Formula, Space group, Case, Functional, Remark, Result
cubic Mo, "Im-3m, No. 229", "interstitial C paired with Mg substituting for Mo, supercell size: 108 sites", r²SCAN, "not checked against measurements; the interaction reaches far, so further shells and periodic images may matter", Eb of the most stable configuration found (Eb > 0 for attraction) 0.277 eV
bare monoclinic HfO2(-111), -, "reaction AlMe2Cl → AlMeCl* + Me* (dissociative adsorption), 1.31 nm² cell", r²SCAN+rVV10, -, ZPE correction to the pre-reaction adsorption energy 0.06 eV
clean β-Si3N4 (0001) surface after reconstruction, -, "recoil ejection of Si from the surface, kicked atom Si (3 Si-N bonds to the surface, height 0.66 Å below the highest atom), launched at 25° to the outward surface normal, azimuth random among open directions, cell area 1.50 nm², 0 K", r²SCAN molecular dynamics, not checked against measurements, threshold recoil energy at which the Si leaves as SiN 19.2 eV
cubic AlRh, "Pm-3m, No. 221", "Mg in solid solution, chemical potentials bounded by the elemental phases or spontaneous vacancy formation, competing compounds not considered", optB86b-vdW on r²SCAN geometries, the same calculation in r2SCAN missed its lab check; this route is in doubt, "Rh-rich equilibrium activation enthalpy of diffusion via V_Rh, with its most stable site as the zero of energy 9.24 eV; activation energy for Rh-vacancy-mediated diffusion at equilibrium under Al-rich conditions, referenced to the most stable site 4.04 eV"
one In adatom on Cl/Si(100)-(2×1) with Cl–Si–Si–Cl dimers, -, -, transition-state theory on r²SCAN+rVV10, this method missed its lab check on barriers; may depend on the cell and k-mesh, site-to-site jump frequency per path along the easiest direction at 25 °C 1.2e+06 s⁻¹; site-to-site jump frequency per path along the easiest direction at 100 °C 1.8e+07 s⁻¹; site-to-site jump frequency per path along the easiest direction at 250 °C 4e+08 s⁻¹; site-to-site jump frequency per path along the easiest direction at 400 °C 2.2e+09 s⁻¹
a-InZnO (In:Zn = 1:2), -, "O atom (bonded to 2 In and 2 Zn; 3.50 Å from the defect) at an O vacancy (charge 0; the missing O was bonded to 3 In and 2 Zn; nearest metals Zn at 1.6 Å, In at 1.9 Å, In at 2.4 Å, Zn at 2.4 Å and In at 2.7 Å)", r²SCAN, not checked against measurements; a learned potential made the glass; includes a lasting rearrangement of the glass; with the core hole its sign may differ, "ΔEB(O 1s, initial state) with respect to the pristine-film O average -0.05 eV; initial-state ΔBE(O 1s) vs. the same atom without the defect -0.01 eV"
amorphous In-Ga-Zn oxide (In:Ga:Zn = 3:1:1), -, O atom (of those within 4 Å) whose 1s level changes most at an O vacancy holding one H (charge -1; with two electrons trapped on metals), HSE06 ΔSCF on r²SCAN geometries, "not checked against measurements; a learned potential made the glass; without the cell's charged background, about 0.2 eV higher per unit of positive charge; most sites may ionize in a larger cell; some sites aren't minima in HSE06; some sites include a lasting rearrangement of the glass; most sites are probably less stable than at charge +1", "mean shift in O 1s core-electron binding energy (ΔCEBE) across 30 sites, measured from the oxygen average in the defect-free film -0.44 eV; minimum ΔEB(O 1s) over 30 sites, referenced to the mean for O in the defect-free film -1.56 eV; highest of 30 site-resolved oxygen 1s binding-energy shifts, with the oxygen mean in the defect-free film taken as zero 0.61 eV; relative O 1s binding energy (O mean in the defect-free film set to zero), mean across the 3 sites with 2 In + 1 Ga coordination 0.00 eV; relative O 1s binding energy (O mean in the defect-free film set to zero), mean across the 3 sites with 2 In + 1 Zn coordination -1.13 eV; O 1s BE shift vs. the defect-free film's O mean (average of the 4 sites with 3 In as bonded neighbors) -0.64 eV"
the reaction Cu(P(CH3)3)(acac)* + O* → Cu(P(CH3)3)* + CH3C(O)2CHC(CH3)O* on Cu(111), -, acac: acetylacetonate, r²SCAN+rVV10//rev-vdW-DF2, "the same calculation in rev-vdW-DF2 missed its lab check; the saddle is only one stage's, and another may be higher; DFT didn't follow the whole path", "ETS − EIS, with the reactants adsorbed separately as the initial state 0.72 eV"
Zn4SeS3, P-43m, "interstitial Mo, an ordered alloy, in the growth that favours it most, with chemical potentials relative to the elements of 0 eV for Mo", r²SCAN with HSE06 band edges, a lower state may be missing; the defect may not keep this charge in a larger cell; not checked against measurements, charge-state -2 formation energy (EF at the VB maximum) 11.45 eV
rocksalt-structured GaN with 8.33% of its cation sites taken by Li and 16.7% by Hf, -, "stress-free, Ga36Hf8Li4N48 SQS supercell, one configuration", r²SCAN+rVV10, -, mean atomic charge of Ga from Bader analysis 1.72 e; mean atomic charge of Li from Bader analysis 0.89 e; mean atomic charge of Hf from Bader analysis 2.44 e; mean atomic charge of N from Bader analysis -1.77 e
a-InZnO (In:Zn = 5:1), -, "O atom (bonded to 3 In; 3.19 Å from the defect) at interstitial H (charge -1; as H on metal; nearest metals In at 1.9 Å, In at 2.0 Å, In at 2.9 Å, In at 3.1 Å and In at 3.3 Å)", LAK on r²SCAN geometries, such values missed their lab check; a learned potential made the glass; usually not the lowest form at this charge; includes a lasting rearrangement of the glass, ¹⁷O quadrupole coupling constant (C_Q) 4.76 MHz
"a-SiBCN (8 at.% H, Si28B24N54C8H10 supercell)", -, "reaction B-N + CH3OH → B-OCH3 + H-N of one molecule with one B-N bond, reaction at one typical bond 1.51 Å long, with 2 N and 1 C around the attacked boron and 1 B and 2 Si around the outgoing nitrogen, whose remaining bonds lie 124° and 140° from the reacting bond", r²SCAN+rVV10, this method missed its lab check on reaction energies; the glass is a bond-switching model; this glass's gap and easiest reactions may be those of defects; the attacked bond doesn't fully break, "Gibbs energy of reaction ΔrG (25 °C, all partial pressures 1 bar) 0.73 eV; Gibbs energy of reaction ΔrG (400 °C, all partial pressures 1 bar) 1.52 eV; Gibbs energy of reaction ΔrG (900 °C, all partial pressures 1 bar) 2.53 eV"